RPBE run on InAs [F-43m, #216], compressive loading in the [111] direction, uniaxial stress state finished: σ_true (compression positive) at compressive strain ε = 12% = 8.70 GPa, σ_true (compression positive) at compressive strain ε = 14% = 9.57 GPa, σ_true (compression positive) at compressive strain ε = 16% = 10.6 GPa, σ_true (compression positive) at compressive strain ε = 18% = 11.4 GPa
DFT-HSE06 run on ordered Hf0.5Zr0.5O2 [Pc, #7], defect pair of substitutional N on the O site and substitutional Sc on the Hf site, polar orthorhombic phase, Hf and Zr in alternate (001) planes, charge +3, spin 1/2, on the O site with 2 Hf and 1 Zr at a mean 2.11 Å, about C1 symmetry, nucleus: Hf with 6 O at 2.05 to 2.23 Å and 1 N at 2.30 Å, 2.3 Å from the atom with the most spin finished: spin density integrated over the atom's Voronoi cell = 0.002 electrons, d contribution to the site's PAW-sphere spin magnetisation = 0.002 electrons
PBEsol with a finer k-mesh on r2SCAN+rVV10 geometries run on a shorted capacitor of wurtzite Al0.86Sc0.14N (0001) between N-ended WN(0001) electrodes, 8 cation planes thick, ordered alloy with zigzag chains of the rarer cation, NiAs-type WN strained to fit the film, abrupt single-domain model (remark: the same calculation in r2SCAN+rVV10 missed its lab check; an electrode reconstructed; includes any change in the interface's bonding) finished: switching-induced shift of the electron injection barrier (P away from minus toward the electrode) = -0.32 eV
DFT-r2SCAN run on hafnon (HfSiO4), defect pair of substitutional F on the O site and substitutional Y on the Hf site, charge state 0 (remark: such values missed their lab check) finished: O 1s XPS binding energy shift from the pristine host (initial-state approximation, one atom 2.2 Å away from the defect center) = -0.16 eV, O 1s binding-energy shift from the defect-free crystal in the initial-state approximation (average of 2 atoms 2.4 Å from the defect center) = -0.33 eV, O 1s binding-energy shift from the defect-free crystal in the initial-state approximation (average of 2 atoms 2.5 Å from the defect center) = -0.46 eV, Si 2p XPS binding energy shift from the pristine host (initial-state approximation, one atom 2.8 Å away from the defect center) = 0.87 eV, O 1s binding-energy shift from the defect-free crystal in the initial-state approximation (average of 2 atoms 3.2 Å from the defect center) = -0.34 eV, O 1s binding-energy shift from the defect-free crystal in the initial-state approximation (average of 2 atoms 3.3 Å from the defect center) = 0.17 eV